DFT results

bare Ru(0001), MoCl5 adsorbed on a full inhibitor layer of bis(dimethylamino)dimethylsilane (bound by SiMe2(NMe2)2 → SiC6H17N2* + ½ H2; 1.9 per nm²), less one molecule per cell,, 1.57 nm² cell / r²SCAN+rVV10 / shortest adsorbate–surface Cl–Ru distance (Cl of the adsorbate, Ru of the surface): 2.44 angstrom / shortest adsorbate–surface Mo–Ru distance (Mo of the adsorbate, Ru of the surface): 2.42 angstrom / height of the precursor's Mo relative to the undisturbed layer's topmost non-H atom: -2.6 angstrom / q_Bader of the adsorbed molecule: -1.44 e